Calculated properties

Al5Si (Cm, #8) by r2SCAN => interband part of Im ε(ω) at a photon energy of 0.5 eV 267, interband part of Im ε(ω) at a photon energy of 0.75 eV 162, interband part of Im ε(ω) at a photon energy of 1 eV 97, interband part of Im ε(ω) at a photon energy of 1.25 eV 75, interband part of Im ε(ω) at a photon energy of 1.5 eV 43, interband part of Im ε(ω) at a photon energy of 2 eV 18
TaNbPtAu (P4mm, #99) by r2SCAN (remark: elastically unstable) => ρ 16.1 g cm⁻³
Mg2MnNb2O8 (C2/c, #15) by r²SCAN+U => cell volume per atom 11.4 Å³ per atom
Nd2MgIrO6 (P21/c) by r2SCAN => mean atoms-in-molecules (AIM) basin volume for Nd 15.8 Å3, mean atoms-in-molecules (AIM) basin volume for Mg 4.4 Å3, mean atoms-in-molecules (AIM) basin volume for Ir 11.9 Å3, mean atoms-in-molecules (AIM) basin volume for O 12.3 Å3